When a surface Zr atom (bonded to 6 O, and to O of the adsorbate; 1.1 Å below the adsorbate-free surface's top heavy atom) beside reacted acetylacetone (enol) (split into C5H7O2 (on Zr) and H (on O)) on OH-terminated m-ZrO2(001) (7.5 bridging OH nm⁻²) (surface coverage 0.93 nm⁻²) is calculated with r2SCAN on r2SCAN+rVV10 geometries (remark: other products may be lower), the Bader charge of Zr (ground state) is 2.70 e and the Bader charge of Zr (with the core hole, counting its charge) is 2.74 e.